Simulation summary

formula & space group & case & functional & result \\
\hline
LuMnNi4In2 & R-3m & +1.6% biaxial strain in the (0001) plane, other dimensions held & DFT-PBE & electronic density of states near the Fermi level (within about 0.2 eV) 0.611 states/eV per atom; spin polarisation in the vicinity of the Fermi level -22.81 %; largest on-site spin moment 3.673 μB; strain energy E$_s$ 6.563 meV atom⁻¹; mean in-plane normal stress in the tension-positive convention 4.174 GPa \\
strontium pernitride & I4/mmm, #139 & using the CaN$_2$ cell parameters & PBE+D3(BJ) & electronic density of states near the Fermi level (within about 0.2 eV) 0.422 states/eV per atom; ⟨v$_F$⟩ 6.106 10⁵ m/s \\